Ni4Au (C2/m) by GGA-PBEsol (remark: doubtful: it relaxed to a cell whose proportions differ from the given one's by over 8%) → volume 12.0 Å³/atom
Ta3AlC (Cmcm) by PET-OMAD-S (machine-learned potential) (remark: without LO-TO splitting) → highest zone-center phonon frequency 696 cm-1
Sr3Sb2O8 (R-3m) by r²SCAN → volume 15.8 Å³/atom
CoIr5 (P4/mmm) by PBEsol+DMFT → largest lasting moment of a d shell in the paramagnet 0.673 μB, largest instantaneous moment of a d shell 1.621 μB, mass enhancement of the quasiparticles 1.453
CsKMgSe2 (I-4m2) by HSE → onset of strong absorption (10 per μm) 3.501 eV, reflectance at 589 nm 13.18 %, refractive index at 589 nm 2.140, extinction coefficient at 589 nm 0.000, refractive index at 193 nm 1.474, extinction coefficient at 193 nm 1.519
BaMgAg2Au (Imm2) by GGA-PBEsol → lowest optical phonon at the zone centre (negative if imaginary) 62.65 cm⁻¹, electron-phonon coupling constant λ 0.329, electrons' mean free path at 300 K 9.837 nm
MnSiAl (P42/mmc) by HSE12s (remark: doubtful) → lowest optical phonon at the zone centre (negative if imaginary) -132.6 cm⁻¹
SnHfSi2O8 (P2/m), constrained to the SnGeSi2O8 lattice by HSE → calculated smallest direct gap 3.961 eV
SnCdS2 (C2) by TM (remark: doubtful: it relaxed to a cell whose proportions differ from the given one's by over 8%) → hole mass (harmonic mean over directions) 0.439 m_e
ScCo4Zn (F-43m), +4.5% strain along the [111] axis, no transverse cell relaxation by PET-OMat-S (machine-learned potential) → lowest optical phonon at the zone centre (negative if imaginary) 104.8 cm⁻¹
YLaIrZn (F-43m) by PBEsol+SOC → volume 21.9 Å³/atom
CdI2-type HfSe2, uniaxial strain ε = -0.5% along [11-20] by PET-MAD-S 1.6+D3(BJ) (machine-learned potential) → mean lattice thermal conductivity at 300 K 5.874 W/(m K), lattice thermal conductivity across the c axis at 300 K 8.088 W/(m K), lattice thermal conductivity along the c axis at 300 K 1.447 W/(m K), mean lattice thermal conductivity at 300 K with a single isotope of each element 5.924 W/(m K)